Computed values

Q: What does PBEsol give for interstitial C at the Σ3 (112)[1-10] symmetric tilt grain boundary in L12 Al3Sc (0.61 solute atoms per nm²) (remark: not checked against measurements)?
A: The segregation energy from the same sort of site in bulk Al3Sc (negative if bound) (most stable site) is -0.71 eV.